First-principles data

Calculations on Fe$_{5}$O$_{8}$ (P-1) with r²SCAN+U yield a mean atomic volume of 10 Å3/atom.